DFT results

Compound & Case & Functional & Remark & QCC C_Q for In-115 [MHz] & Quadrupolar asymmetry parameter ηQ \\
\hline
a-InGaZnO4 at a low density of 5.53 g/cm³ & In atom (with a share of the trapped electrons; neighbours O at 2.11, 2.25, 2.34 and 2.50 Å; nearest metal In at 3.25 Å; 2.19 Å from the defect) at an O vacancy (charge 0; the missing O was bonded to 1 In, 1 Ga and 1 Zn; nearest metals Zn at 2.2 Å, In at 2.2 Å, Ga at 2.6 Å, Zn at 3.2 Å and Zn at 3.3 Å) & LAK on r2SCAN geometries & such values missed their lab check, which had only other elements; a learned potential made the glass; it may ionize in a larger cell & -270 & 0.39 \\